Computed values

monoclinic GaTe (space group C2/m, #12), sheet, 1-layer-thick film
functional: SevenNet-l3i5+D3(BJ) (machine-learned potential)
energy of cleavage: 0.32 J/m²

VS2 (space group R-3m), sheet, 3 layers
functional: LDA
energy of cleavage: 0.38 J/m²

TiMoS4 (space group Pm, #6), sheet, 1-layer-thick film
functional: LDA
energy of cleavage: 0.42 J/m²

ZrSnS4 (space group P2/m, #10), sheet, 1-layer-thick film
functional: PET-OMat-S+D3(BJ) (machine-learned potential)
energy of cleavage: 0.36 J/m²

SnSb2Te4 (space group R-3m, #166), sheet, 2L
functional: rev-vdW-DF2
energy of cleavage: 0.36 J/m²

Sn2Ge2SSe3 (space group Pm, #6), sheet, 1-layer-thick film
functional: rev-vdW-DF2
energy of cleavage: 0.53 J/m²

P-Cu2WS4, sheet, 3L
functional: r²SCAN+D3(BJ)
energy of cleavage: 0.35 J/m²

1T-Nb2CS2 (space group P-3m1, #164), sheet, 1-layer-thick film
functional: PBE+D3(BJ)
energy of cleavage: 0.60 J/m²